{"compound": "α-quartz silicon(IV) oxide", "space_group": "P3₂21", "system": "P_Si-P_Si associate, net spin moment: 1 μB for charge +1, 0 μB for charge 0", "method": "DFT-HSE06", "remark": "one charge is never the lowest (negative U); one vibration describes it poorly; such values missed their lab check", "Huang–Rhys factor on the q = +1 potential energy surface, starting from the q = 0 structure": 54, "1D effective phonon energy ħΩ, charge +1, +1/0 CCD [meV]": 33, "Huang–Rhys factor on the q = 0 potential energy surface, starting from the q = +1 structure": 78, "1D effective phonon energy ħΩ, charge 0, +1/0 CCD [meV]": 28, "FWHM at 0 K of the luminescence from electron capture by a centre of charge +1 [eV]": 0.77, "emission bandwidth at 0 K for hole capture by a center of charge 0 [eV]": 0.63}
{"compound": "diamond cubic Si", "space_group": "Fd-3m", "system": "C on Si's site next to interstitial Na, net spin 0 μB at charge +1 and 1 μB at charge 0", "method": "HISS", "remark": "one charge is never the lowest (negative U); the pair isn't bound at some charges; one vibration describes it poorly; from an extrapolated curve; such values missed their lab check", "Huang–Rhys factor on the q = 0 potential energy surface, starting from the q = +1 structure": 35}